{"compound": "cobalt nickel silicide Co3NiSi8", "space_group": "#139", "method": "PBE", "unit-cell parameter a [Å]": 5.367, "c-axis length [Å]": 10.75, "crystal density [g/cm^3]": 4.934, "mean distance to the closest neighbouring atom [Å]": 2.321, "minimum first-shell distance around Co [Å]": 2.319, "largest Co–ligand distance in the first coordination shell [Å]": 2.319}
{"compound": "ordered W0.25Mo0.75S2", "space_group": "#25", "system": "under biaxial strain of +1.5% in the (010) plane", "method": "GFN1-xTB (tight binding)", "remark": "doubtful: it relaxed to a cell whose proportions differ from the given one's by over 8%", "directionally averaged hole effective mass (harmonic mean) [m_e]": 0.883, "strain energy [meV/atom]": 4.784, "half-trace of the in-plane stress tensor (compression negative) [GPa]": 2.853}
{"compound": "CoIrNi2CuAl5", "space_group": "#6", "method": "PBEsol", "DOS near EF (about ±0.2 eV) [states/eV per atom]": 0.369, "DOS spin polarization near EF [%]": -0.11, "largest local spin magnetic moment μ_spin [μ_B]": 0.235}
{"compound": "SnSiTe", "system": "two-dimensional crystal", "method": "LDA", "work function Φ [eV]": 5.09}
{"compound": "indium aluminum arsenide InAl2As3", "space_group": "#156", "system": "under biaxial strain of -2% in the (0001) plane", "method": "r²SCAN", "strain energy [meV/atom]": 9.760, "half-trace of the in-plane stress tensor (compression negative) [GPa]": -3.250}
{"compound": "cesium bismuth niobium chloride Cs4BiNbCl12", "space_group": "#164", "method": "MACE-MPA-0 (machine-learned potential)", "C11 [GPa]": 11.65, "C12 [GPa]": 3.21, "C13 [GPa]": 2.83, "C33 [GPa]": 6.60, "C44 [GPa]": -0.36}
{"compound": "HfTi3O8", "space_group": "P2/m", "method": "GFN1-xTB (tight binding)", "volume [Å³ per atom]": 9.8}
{"compound": "LaCuTi2O6", "space_group": "P4/mmm", "method": "r2SCAN+D3(BJ)", "remark": "doubtful", "directionally averaged hole effective mass (harmonic mean) [m_e]": 3.943}
{"compound": "YScAlN3", "space_group": "Imm2", "method": "PBE", "theoretical direct gap Eg,dir [eV]": 1.150}
{"compound": "tin niobium sulfide SnNb2S6", "space_group": "#164", "method": "PBE", "DOS near EF (about ±0.2 eV) [states/eV per atom]": 0.466}
{"compound": "ZrNbTi2O8", "space_group": "C222", "method": "HSE06", "magnetic moment [μB per atom]": 0.08}
{"compound": "aluminum tantalum niobium oxide Al2TaNbO8", "space_group": "#8", "system": "under biaxial strain of +1% in the (010) plane", "method": "MACE-MPA-0 (machine-learned potential)", "volume [Å³ per atom]": 12.4}